First-principles data

1. CuS2 (Pa-3), Se substituting for S, 1 in 16: PET-OMAD-S (machine-learned potential) substitution energy 0.23 eV
2. rhombohedral Na₃SbSeS₃ (R3m), molybdenum replacing antimony (Mo(Sb)), substitution level 1/4: DFT (PBE) substitution energy -0.55 eV
3. orthorhombic ZnMgO₂ (Amm2), aluminum replacing zinc (Al(Zn)) (site 3 of 3), substitution level 1/6: PET-OMat-S (machine-learned potential) substitution energy -1.60 eV
4. rhombohedral Cd₂SSe (R3̄m), chlorine replacing sulfur (Cl(S)), substitution level 1/7: DFT (PBEsol) substitution energy -0.93 eV
5. chalcopyrite CuAlSe2 (I-42d), Cl substituting for Se, 1 in 16: DFT (PBEsol) substitution energy 1.30 eV
6. rhombohedral AlGa₃O₆ (R3), indium replacing aluminum (In(Al)), substitution level 1/4: DFT (PBE) (remark: doubtful) substitution energy 4.28 eV
7. rhombohedral Al₂Se₃ (R3), antimony replacing selenium (Sb(Se)) (site 2 of 4), substitution level 1/24: DFT (PBEsol) substitution energy 1.86 eV
8. HfZrVN3 (P3m1), W substituting for Zr, 1 in 4: DFT (PBEsol) (remark: doubtful: the cells may differ in a second way, such as a distortion that only some of them made, so their differences needn't come from the stated change) substitution energy 3.26 eV
9. AlB4Sb5 (Cm), Se substituting for Sb (site 2 of 5), 1 in 15: DFT (PBE) substitution energy 1.17 eV
10. hexagonal ZrMoS₄ (P6̄m2), arsenic replacing sulfur (As(S)) (next to 3 Mo), substitution level 1/16: PBE+D3(BJ) substitution energy 1.52 eV
11. MgZn2O3 (P63mc), Ga substituting for Zn (site 2 of 2), 1 in 12: DFT (PBE) substitution energy -0.02 eV
12. cubic ZnS, bromine replacing sulfur (Br(S)), substitution level 1/16: DFT (LDA) (remark: doubtful) substitution energy 2.18 eV
13. tetragonal TaK₃O₈ (I4̄2m), sodium replacing potassium (Na(K)) (8-fold site), substitution level 1/6: DFT (LDA) (remark: doubtful: it includes the strain energy of another functional's geometry) substitution energy 0.66 eV
14. Zr5CuPb3 (P63/mcm), Ni substituting for Cu, 1 in 4: DFT (PBE) substitution energy -0.29 eV
15. MgCu2-type Pd₂Ba, silver replacing palladium (Ag(Pd)), substitution level 1/16: vdW-DF-cx (remark: doubtful: it includes the strain energy of another functional's geometry) substitution energy 0.78 eV
16. WSeTe, niobium replacing tungsten (Nb(W)) in a sheet, substitution level 1/12: r²SCAN+D3(BJ)-ATM (remark: doubtful: it includes the strain energy of another functional's geometry) substitution energy -1.10 eV
17. trigonal TiZrHfSe₆ (P3m1), scandium replacing hafnium (Sc(Hf)), substitution level 1/4: PET-OMat-S (machine-learned potential) (remark: doubtful: it includes the strain energy of another functional's geometry) substitution energy 0.04 eV
18. beta-InSe (P63/mmc), Sb substituting for Se, 1 in 16: optB88-vdW (remark: doubtful: it includes the strain energy of another functional's geometry) substitution energy 1.85 eV
19. Sn2Ge3Si3 (P3m1), As substituting for Ge (site 3 of 3), 1 in 12: DFT (LDA) (remark: doubtful: it includes the strain energy of another functional's geometry) substitution energy -0.04 eV
20. trigonal Ti₃CN₂ (P3̄m1), selenium replacing nitrogen (Se(N)), substitution level 1/8: WC (remark: doubtful: it includes the strain energy of another functional's geometry) substitution energy 4.61 eV
21. Ga2PAs (P3m1), Se substituting for P, 1 in 9: DFT (PBE) (remark: doubtful) substitution energy 0.32 eV
22. orthorhombic Ir₃RhO₈ (Cmmm), nitrogen replacing oxygen (N(O)) (site 2 of 3), substitution level 1/16: DFT (PBEsol) substitution energy 1.79 eV
23. trigonal MoTiCN (P3m1), tungsten replacing molybdenum (W(Mo)), substitution level 1/9: PET-OMat-S (machine-learned potential) substitution energy 0.15 eV
24. hexagonal Nb₃CN₂ (P6̄m2), tungsten replacing niobium (W(Nb)) (next to 3 C and 3 N), substitution level 1/12: revTPSS (remark: doubtful: it includes the strain energy of another functional's geometry) substitution energy 0.61 eV
25. orthorhombic ReMo₂TaS₈ (Pmm2), chlorine replacing sulfur (Cl(S)) (next to 1 Mo and 2 Ta), substitution level 1/16: rev-vdW-DF2 substitution energy -0.27 eV
26. trigonal MoHfC (P31m), boron replacing carbon (B(C)) (site 1 of 2), substitution level 1/9: DFT (PBEsol) substitution energy 0.74 eV
27. trigonal Sn₂ZrS₄Se₂ (P3m1), niobium replacing zirconium (Nb(Zr)), substitution level 1/4: PBE+D3(BJ) substitution energy 1.96 eV
28. TiNb2MoSi8 (C222), In substituting for Si (next to 1 Mo, 3 Nb, 9 Si and 1 Ti), 1 in 16: DFT (PBEsol) substitution energy 1.71 eV
29. trigonal Pt₃SSe₅ (P3m1), chromium replacing platinum (Cr(Pt)) (site 2 of 3), substitution level 1/12: rev-vdW-DF2 substitution energy -0.36 eV
30. orthorhombic Zr₃HfO₈ (Amm2), yttrium replacing zirconium (Y(Zr)) (site 2 of 2), substitution level 1/6: PET-OMat-S (machine-learned potential) substitution energy 1.99 eV
31. cubic GaKRb₂F₆, sodium replacing potassium (Na(K)), substitution level 1/4: DFT (PBE) substitution energy 0.10 eV
32. monoclinic CoZnPt₂O₄ (P2/m), phosphorus replacing oxygen (P(O)) (next to 1 Co, 1 Pt and 2 Zn), substitution level 1/16: DFT (r2SCAN) (remark: doubtful: it includes the strain energy of another functional's geometry) substitution energy 3.70 eV